1. Ti5Fe4Cu (space group P4/mmm): r2SCAN imaginary dielectric function ε_2 (interband only) at 3 eV 23, imaginary dielectric function ε_2 (interband only) at 5 eV 12